Calculated properties

Compound & Space group & Case & Theory & Remark & Result & measured \\
\hline
FeCu & I41/amd & - & DFT-PBE & - & ρ 8.387 g cm⁻³; avg. NN distance r$_{NN}$ 2.536 Å; lattice constant a 3.682 Å; mean bond length between the Fe site and its 12 nearest neighbours 2.558 Å & - \\
Rb$_{2}$TlSbCl$_{6}$ & #225 & - & DFT-PBEsol & - & ρ 3.438 g cm⁻³; avg. NN distance r$_{NN}$ 2.916 Å; lattice constant a 11.11 Å; mean bond length between the Sb site and its 6 nearest neighbours 2.624 Å & - \\
Rb2Ge2H5Br & P4/mmm & - & DFT-PBE & - & ρ 3.498 g cm⁻³; avg. NN distance r$_{NN}$ 2.351 Å; lattice constant a 4.399 Å; lattice constant c 9.842 Å; mean bond length between the Ge site and its 5 nearest neighbours 2.137 Å & - \\
PbGeP2 & P3m1 & - & PBE+D3(BJ) & - & ρ 5.285 g cm⁻³; avg. NN distance r$_{NN}$ 2.417 Å; lattice constant a 3.811 Å; lattice constant c 8.536 Å; mean bond length between the Ge site and its 4 nearest neighbours 2.390 Å & - \\
CdMgAsCl & P-6m2 & - & PBE+D3(BJ) & - & ρ 4.099 g cm⁻³; avg. NN distance r$_{NN}$ 2.623 Å; lattice constant a 4.543 Å; lattice constant c 5.600 Å; average distance from the Mg site to the atoms in its nearest-neighbour shell 2.623 Å & - \\
ZrHf$_{2}$S$_{6}$ & #164 & - & rev-vdW-DF2 & - & ρ 5.310 g cm⁻³; avg. NN distance r$_{NN}$ 2.555 Å; lattice constant a 3.634 Å; lattice constant c 17.51 Å; mean bond length between the Hf site and its 6 nearest neighbours 2.550 Å & - \\
Cd$_{2}$SnSe$_{2}$Te & #139 & - & DFT (LDA) & - & ρ 7.067 g cm⁻³; avg. NN distance r$_{NN}$ 2.777 Å; lattice constant a 4.154 Å; lattice constant c 17.13 Å; mean bond length between the Cd site and its 6 nearest neighbours 2.904 Å & - \\
TaPtS$_{2}$Se$_{2}$ & #12 & - & r2SCAN+rVV10 & - & ρ 7.633 g cm⁻³; avg. NN distance r$_{NN}$ 2.470 Å; lattice constant a 13.21 Å; lattice parameter b 3.571 Å; lattice constant c 6.112 Å; conventional unit-cell parameter β 115.5 ° & - \\
LiAsF6 & R-3 & +1.6% biaxial strain in the (0001) plane & DFT-r2SCAN & doubtful: the pseudopotential, basis or grid may have caused an error & ρ 3.533 g cm⁻³ & - \\
Li$_{3}$NbS$_{4}$ & #215 & - & DFT-PBEsol & - & ρ 1.843 g cm⁻³; avg. NN distance r$_{NN}$ 2.359 Å; lattice constant a 6.018 Å; mean bond length between the Nb site and its 4 nearest neighbours 2.266 Å & Li3NbS4 (rock salt): density 2.92 g/cm³ (powder, mechanochemically prepared, may contain amorphous phase, gas pycnometry) \\
ordered Sn$_{0.625}$Ge$_{0.375}$ & #8 & - & DFT-r2SCAN & - & ρ 5.548 g cm⁻³; avg. NN distance r$_{NN}$ 2.677 Å; lattice constant a 16.37 Å; lattice parameter b 4.396 Å; lattice constant c 7.620 Å; conventional unit-cell parameter β 117.7 ° & - \\
ordered Zr$_{0.5}$Hf$_{0.5}$PdSi$_{2}$ & #6 & - & DFT-PBEsol & - & ρ 7.775 g cm⁻³; avg. NN distance r$_{NN}$ 2.500 Å; lattice constant a 4.919 Å; lattice parameter b 3.726 Å; lattice constant c 6.932 Å; conventional unit-cell parameter β 90.20 ° & - \\
Mn2Fe4CdPb & R-3m & - & DFT-PBE & - & ρ 9.400 g cm⁻³; avg. NN distance r$_{NN}$ 2.626 Å; lattice constant a 4.325 Å; lattice constant c 21.36 Å; mean bond length between the Pb site and its 8 nearest neighbours 2.683 Å & - \\
ordered Ta$_{0.5}$Nb$_{0.5}$P & #44 & ordered Imm2 structure with 33% unlike-atom pairs & DFT-r2SCAN & - & ρ 8.798 g cm⁻³; avg. NN distance r$_{NN}$ 2.532 Å; lattice constant a 3.326 Å; lattice parameter b 3.331 Å; lattice constant c 34.33 Å & - \\
SnPb$_{3}$Si & #160 & - & DFT (LDA) & - & ρ 7.467 g cm⁻³; avg. NN distance r$_{NN}$ 2.753 Å; lattice constant a 4.556 Å; lattice constant c 57.03 Å; mean bond length between the Pb site and its 4 nearest neighbours 2.833 Å & - \\
ZnO & #186 & - & DFT-PBEsol & - & ρ 5.701 g cm⁻³; avg. NN distance r$_{NN}$ 1.974 Å; lattice constant a 3.230 Å; lattice constant c 10.49 Å; mean bond length between the O site and its 4 nearest neighbours 1.975 Å & ZnO (zincite, P63mc): density 5.66 g/cm³ (293 K) \\